First-principles data

MACE-MPA-0 (machine-learned potential) predicts that ZrPtSiGe in Pmm2 has a Hill-averaged shear modulus GH of 53.71 GPa, an E_VRH of 140.9 GPa, a max. Γ phonon freq. (computed cell) of 315.4 cm^-1, a Hill-averaged Poisson ratio of 0.312, a longitudinal sound velocity vl (polycrystalline) of 4.585 km/s and a transverse acoustic velocity vT in polycrystalline form of 2.398 km/s. PBEsol predicts that Sc2PdPtSb2 in P-4m2, #115 has a Hill-averaged shear modulus GH of 54.85 GPa, an E_VRH of 142.4 GPa, an enthalpy of mixing ΔH_mix from the F-43m end members ScPdSb and ScPtSb of 1.755 meV atom⁻¹, a Hill-averaged Poisson ratio of 0.298, a longitudinal sound velocity vl (polycrystalline) of 4.760 km/s and a transverse acoustic velocity vT in polycrystalline form of 2.552 km/s. PET-OMat-S (machine-learned potential) gives CoPtNi6Si8 in Pm, #6 a Hill-averaged shear modulus GH of 67.73 GPa, an E_VRH of 179.4 GPa, a max. Γ phonon freq. (computed cell) of 435.3 cm^-1, an enthalpy of mixing ΔH_mix from the Pm end members PtNi3Si4 and CoNi3Si4 of -3.534 meV atom⁻¹, a Hill-averaged Poisson ratio of 0.325 and a longitudinal sound velocity vl (polycrystalline) of 6.148 km/s. r2SCAN predicts that CdO in Fm-3m has a Hill-averaged shear modulus GH of 53.28 GPa, an E_VRH of 142.8 GPa, a second-order elastic constant C11 of 222.3 GPa, a second-order elastic constant C12 of 112.7 GPa, a second-order elastic constant C44 of 52.29 GPa and a Hill-averaged Poisson ratio of 0.341. PET-OMAD-S (machine-learned potential) gives BaPd2PAs in P4mm a Hill-averaged shear modulus GH of 29.49 GPa, an E_VRH of 75.72 GPa, a second-order elastic constant C11 of 140.7 GPa, a second-order elastic constant C12 of 33.34 GPa, a second-order elastic constant C13 of 40.21 GPa and a second-order elastic constant C33 of 59.13 GPa. rigid-ion Morse (force field) gives Al4GeO8 in C2/m, #12 a Hill-averaged shear modulus GH of 97.63 GPa, an E_VRH of 252.1 GPa, a Hill-averaged Poisson ratio of 0.291, a longitudinal sound velocity vl (polycrystalline) of 8.967 km/s, a transverse acoustic velocity vT in polycrystalline form of 4.869 km/s and a Debye temperature from elastic wave velocities of 761.8 K. PET-MAD-S 1.6 (machine-learned potential) predicts that ordered Ta0.5Nb0.5N in Pmm2, #25 has a Hill-averaged shear modulus GH of 215.3 GPa and an E_VRH of 513.0 GPa. MACE-MPA-0 (machine-learned potential) gives HfTa2C3 in Immm, #71 a Hill-averaged shear modulus GH of 231.2 GPa and an E_VRH of 568.7 GPa. PET-OMat-S (machine-learned potential) predicts that ScCrFeCoO6 in R3, #146 has a Hill-averaged shear modulus GH of 90.91 GPa, an E_VRH of 234.2 GPa, a second-order elastic constant C11 of 313.7 GPa, a second-order elastic constant C12 of 146.0 GPa, a second-order elastic constant C13 of 124.1 GPa and a second-order elastic constant C33 of 255.4 GPa. PET-OMAD-S (machine-learned potential) predicts that CdMg2ZnS3Se in Cm, #8 has a Hill-averaged shear modulus GH of 18.90 GPa, an E_VRH of 51.17 GPa, a max. Γ phonon freq. (computed cell) of 338.4 cm^-1, an enthalpy of mixing ΔH_mix from the R3m end members CdZn3S3Se and CdMg3S3Se of 4.866 meV atom⁻¹, a Hill-averaged Poisson ratio of 0.354 and a longitudinal sound velocity vl (polycrystalline) of 4.804 km/s. PBEsol+D3 predicts that CaCdF4 in Pmmn, #59 has a Hill-averaged shear modulus GH of 34.78 GPa, an E_VRH of 92.97 GPa, a Hill-averaged Poisson ratio of 0.337, a longitudinal sound velocity vl (polycrystalline) of 5.421 km/s and a transverse acoustic velocity vT in polycrystalline form of 2.690 km/s. PBEsol gives Al2InGaO6 in R3 a Hill-averaged shear modulus GH of 108.9 GPa, an E_VRH of 277.7 GPa, a max. Γ phonon freq. (computed cell) of 689.8 cm^-1, an enthalpy of mixing ΔH_mix from the R3c end members AlInO3 and AlGaO3 of 15.97 meV atom⁻¹, a Hill-averaged Poisson ratio of 0.275 and a longitudinal sound velocity vl (polycrystalline) of 7.834 km/s. PET-OMat-S+D3(BJ) (machine-learned potential) predicts that Ga8Te4SeS3 in P3m1 has a Hill-averaged shear modulus GH of 17.36 GPa, an E_VRH of 43.57 GPa and a max. Γ phonon freq. (computed cell) of 306.3 cm^-1. MACE-MPA-0 (machine-learned potential) predicts that LuGaAl6O12 in R3, #146 has a Hill-averaged shear modulus GH of 111.3 GPa, an E_VRH of 283.6 GPa, a max. Γ phonon freq. (computed cell) of 770.4 cm^-1 and an enthalpy of mixing ΔH_mix from the R-3 end members GaAl3O6 and LuAl3O6 of -2.240 meV atom⁻¹. PET-OMat-S (machine-learned potential) predicts that Bi2TaNb3Ge4Sb2 in I4mm, #107 has a Hill-averaged shear modulus GH of 68.07 GPa, an E_VRH of 170.9 GPa, a max. Γ phonon freq. (computed cell) of 239.5 cm^-1, an enthalpy of mixing ΔH_mix from the P4mm end members BiNb2Ge2Sb and BiTa2Ge2Sb of -3.355 meV atom⁻¹, a Hill-averaged Poisson ratio of 0.255 and a longitudinal sound velocity vl (polycrystalline) of 4.621 km/s. SevenNet-l3i5+D3(BJ) (machine-learned potential) gives Ba2ZrPbO6 in I4/m a Hill-averaged shear modulus GH of 47.16 GPa, an E_VRH of 126.8 GPa, a max. Γ phonon freq. (computed cell) of 722.0 cm^-1, an enthalpy of mixing ΔH_mix from the I4/mcm end members BaPbO3 and BaZrO3 of -10.97 meV atom⁻¹, a Hill-averaged Poisson ratio of 0.344 and a longitudinal sound velocity vl (polycrystalline) of 5.270 km/s. GFN1-xTB (tight binding) predicts that In2Ga5P7 in R3m, #160 has a Hill-averaged shear modulus GH of 35.53 GPa, an E_VRH of 91.36 GPa, a second-order elastic constant C11 of 121.9 GPa, a second-order elastic constant C12 of 46.05 GPa, a second-order elastic constant C13 of 41.16 GPa and a second-order elastic constant C33 of 139.4 GPa. PET-MAD-S 1.6 (machine-learned potential) predicts that YSc6AlN8 in Fm-3m, #225 has a Hill-averaged shear modulus GH of 154.6 GPa, an E_VRH of 366.7 GPa, a max. Γ phonon freq. (computed cell) of 651.9 cm^-1 and an enthalpy of mixing ΔH_mix from the Pm-3m end members Sc3AlN4 and YSc3N4 of -30.79 meV atom⁻¹. MACE-MPA-0 (machine-learned potential) gives TiGaSb in Fdd2, #43 a Hill-averaged shear modulus GH of 44.20 GPa and an E_VRH of 113.6 GPa. MACE-MPA-0 (machine-learned potential) predicts that LuSc5Ta2O14 in C2, #5 has a Hill-averaged shear modulus GH of 81.64 GPa, an E_VRH of 206.8 GPa, a max. Γ phonon freq. (computed cell) of 909.1 cm^-1, an enthalpy of mixing ΔH_mix from the C2221 end members Lu3TaO7 and Sc3TaO7 of -10.24 meV atom⁻¹, a Hill-averaged Poisson ratio of 0.267 and a longitudinal sound velocity vl (polycrystalline) of 6.440 km/s. MACE-MPA-0 (machine-learned potential) predicts that PdSeS in P21/c (remark: doubtful: it relaxed to a cell whose proportions differ from the given one's by over 8%) has a Hill-averaged shear modulus GH of 19.20 GPa, an E_VRH of 47.79 GPa, a Hill-averaged Poisson ratio of 0.245, a longitudinal sound velocity vl (polycrystalline) of 3.322 km/s, a transverse acoustic velocity vT in polycrystalline form of 1.932 km/s and a Debye temperature from elastic wave velocities of 223.1 K. PET-MAD-S 1.6 (machine-learned potential) predicts that WRuP2 in Pmn2_1, #31 has a Hill-averaged shear modulus GH of 83.22 GPa and an E_VRH of 216.6 GPa. SevenNet-l3i5 (machine-learned potential) gives ordered Ta0.8Nb0.2C in I4/mmm, #139 a Hill-averaged shear modulus GH of 158.7 GPa, an E_VRH of 408.6 GPa, a second-order elastic constant C11 of 520.2 GPa, a second-order elastic constant C12 of 286.7 GPa, a second-order elastic constant C13 of 151.8 GPa and a second-order elastic constant C33 of 659.6 GPa. PET-OMat-S (machine-learned potential) gives Mg4Zn3CdTe8 in R3m, #160 a Hill-averaged shear modulus GH of 14.48 GPa, an E_VRH of 38.29 GPa, a second-order elastic constant C11 of 58.68 GPa, a second-order elastic constant C12 of 26.24 GPa, a second-order elastic constant C13 of 22.25 GPa and a second-order elastic constant C33 of 64.10 GPa. PET-MAD-S 1.6 (machine-learned potential) gives VMoGe4 in P21/m a Hill-averaged shear modulus GH of 110.7 GPa and an E_VRH of 266.7 GPa. EAM (force field) predicts that PtNiCuAl2 in P3m1 has a Hill-averaged shear modulus GH of 35.44 GPa, an E_VRH of 95.89 GPa, a second-order elastic constant C11 of 160.6 GPa, a second-order elastic constant C12 of 101.1 GPa, a second-order elastic constant C13 of 77.12 GPa and a second-order elastic constant C33 of 151.4 GPa. PET-MAD-S 1.6 (machine-learned potential) predicts that Ga4B2Sb3P3 in P1, #1 has a Hill-averaged shear modulus GH of 54.13 GPa, an E_VRH of 131.8 GPa, a max. Γ phonon freq. (computed cell) of 623.2 cm^-1, an enthalpy of mixing ΔH_mix from the Cc end members Ga2BP3 and Ga2BSb3 of 104.0 meV atom⁻¹, a Hill-averaged Poisson ratio of 0.217 and a Vickers hardness predicted by an empirical model of 8.173 GPa. SevenNet-0 (machine-learned potential) predicts that YVRu2 in P4/mmm, #123 has a Hill-averaged shear modulus GH of 32.73 GPa, an E_VRH of 92.25 GPa, a second-order elastic constant C11 of 235.9 GPa, a second-order elastic constant C12 of 149.3 GPa, a second-order elastic constant C13 of 131.2 GPa and a second-order elastic constant C33 of 232.8 GPa. PET-OMat-S (machine-learned potential) gives CoNi3Ge2Si2 in Pm a Hill-averaged shear modulus GH of 63.02 GPa, an E_VRH of 166.7 GPa, a Hill-averaged Poisson ratio of 0.323, a longitudinal sound velocity vl (polycrystalline) of 5.826 km/s, a transverse acoustic velocity vT in polycrystalline form of 2.981 km/s and a Debye temperature from elastic wave velocities of 425.3 K. PET-OMat-S (machine-learned potential) gives AlGa5As4Sb2 in P1 a Hill-averaged shear modulus GH of 35.01 GPa, an E_VRH of 86.50 GPa, a max. Γ phonon freq. (computed cell) of 331.3 cm^-1, an enthalpy of mixing ΔH_mix from the Imm2 end members Al3As2Sb and Ga3As2Sb of -1.414 meV atom⁻¹, a Hill-averaged Poisson ratio of 0.235 and a Vickers hardness predicted by an empirical model of 5.286 GPa. SevenNet-0 (machine-learned potential) gives CdZn5Se6 in P3m1, #156 a Hill-averaged shear modulus GH of 19.43 GPa, an E_VRH of 52.07 GPa, a second-order elastic constant C11 of 80.13 GPa, a second-order elastic constant C12 of 43.85 GPa, a second-order elastic constant C13 of 35.42 GPa and a second-order elastic constant C33 of 98.69 GPa. r2SCAN predicts that SnSi in F-43m has a Hill-averaged shear modulus GH of 41.10 GPa, an E_VRH of 101.6 GPa, a mixing energy relative to Si and Sn in the Fd-3m structure of 161.1 meV atom⁻¹, a Hill-averaged Poisson ratio of 0.236, a longitudinal sound velocity vl (polycrystalline) of 5.171 km/s and a transverse acoustic velocity vT in polycrystalline form of 3.038 km/s.